Simulation summary

[DFT (r2SCAN)] CoAlGa (Ga fraction 0.267) (Pm-3m, cubic), random substitutional alloy: volume per atom = 11.4 Å3/atom